* O-terminated TiN(111) (1 ML of O on the sites of the next N layer, with H on one third of the O atoms), C atom (bonded to H and 2 C; one of 5 alike) of intact adsorbed benzaldehyde, coverage 1.08 × 10¹⁴ cm⁻²: r2SCAN ΔSCF on r2SCAN+rVV10 geometries (remark: its lab check passed, but had no case like this; an idealized termination; a bond of the surface opens) core-level C 1s binding energy (from the Fermi level, calibrated to one measured line) 284.44 eV
* gaseous ZrCl3(OCH2CF3): PBE0-D3(BJ) dipole moment 2.51 D, HOMO energy -9.42 eV, calculated HOMO-LUMO gap 7.28 eV, zero-point energy 134.4 kJ/mol, standard entropy at 298 K 487 J/(mol K), harmonic wavenumber of the strongest infrared band 1226 cm-1
* aqueous [Ni(H2PO2)(H2O)5]⁺, octahedral, triplet, ligand bound by 1 O; ligand, in any protonation state: hypophosphite: ωB97M-V/SMD//B3LYP-D4 with 12 explicit outer waters total intrinsic atomic orbital charge on the outer waters 0.20 e
* aqueous half-reaction [Sn(C6H4O2)(OH)2(H2O)2] + 2 e⁻ ⇌ [Sn(C6H4O2)(OH)2]²⁻ + 2 H2O, ligand, in any protonation state: catecholate: ωB97M-V/SMD//B3LYP-D4 with no outer waters and a literature proton hydration energy (remark: this method missed its lab check; the method's mean absolute error on like measurements is 0.49 V) standard reduction potential vs SHE -0.38 V
* reactant complex of the gas-phase abstraction Al(CH3CH(CH3)O)(CH3)2 + CH3 → Al(CH3C(CH3)O)(CH3)2 + CH4, spin-1/2 state: ωB97X-D3(BJ) entropy at 298 K and 1 bar relative to the separated reactants -135.0 J/(mol K), Al-C distance (additional bond between the two reactants) 2.47 Å, Al-C Mayer bond order (additional bond between the two reactants) 0.37, total Hirshfeld charge on the first reactant's atoms -0.16 e, net spin population on the first reactant's atoms 0.19
* polar orthorhombic (Pca21) HfO2 with Nd on 6.25% of the cation sites and compensating vacancies on 1.56% of the O sites, 0 GPa, Hf30Nd2O63 quasirandom supercell, single configuration: DFT (PBEsol) (remark: not checked against measurements; 4f levels left out) calculated band gap (counting any defect levels) 3.42 eV
* fluorinated m-HfO2(-111) slab with F coverage of 18.3 nm⁻², one impact of a neutral 35 eV Ar atom, incident along the normal, aimed at a point 0.1 Å from the highest Hf atom, on a line that passes 0.54 Å from F 1.8 Å above the top and 0.10 Å from Hf at the top, slab at 0 K: r2SCAN+rVV10 on r2SCAN geometries (remark: not checked against measurements; one trajectory, not a mean) lasting energy change (of the relaxed slab and whatever left it, at rest, over the untouched slab and the free projectile) 1.86 eV
* tetragonal HfO2:C (P42/nmc, C at 6.25% of cations), 0 GPa, Hf30C2O64 quasirandom supercell, single configuration: r2SCAN+rVV10 (remark: the tetragonal cell is distorted, and is tetragonal only on average) density 10.010 g/cm³
* reaction Ti(CH3)2Cp2* → Ti(CH2)(CH3)Cp2* + H* on Si-terminated C54-TiSi2(111): RPBE//rev-vdW-DF2 energy of the transition state relative to the gas-phase reactant 1.18 eV
* H-atom loss on electron ionization of gaseous SbH3 (products: SbH2⁺ + H + 2 e⁻): PBE0-D3(BJ)//ωB97X-D3(BJ) (remark: not checked against measurements) thermochemical threshold energy at 0 K 11.45 eV
* Ca2HfO4 member of the Ruddlesden-Popper homologous series, (001) film at 0% biaxial strain, space group Pbca, the ideal Ruddlesden-Popper cell's axes a ≤ b, single domain at 0 K and fixed strain: r2SCAN+rVV10 with PBEsol's Born charges and ε∞ (remark: not checked against measurements) permittivity between fields of ±1 MV/cm (normal to the film) 13.5, polarization induced by 1 MV/cm (normal to the film) 1.11 μC/cm², energy density stored at 1 MV/cm (normal to the film) 0.55 J/cm³
* InGaZnO4 in a low-density amorphous state at 5.53 g/cm³, O atom (of a hydroxyl; neighbours In at 2.19 Å (which has 6 O), In at 2.20 Å (6 O), Zn at 2.27 Å (4 O); H at 0.981 Å; 0.98 Å from the defect) at interstitial H (charge +1; as a hydroxyl; nearest metals In at 2.6 Å, In at 2.6 Å, Zn at 2.8 Å, Ga at 3.0 Å and Ga at 3.0 Å): HSE06 ΔSCF on r2SCAN geometries (remark: a learned potential made the glass; without the cell's charged background, about 0.2 eV higher per unit of positive charge) core-level O 1s binding-energy shift (relative to its element's mean in the defect-free film) 1.81 eV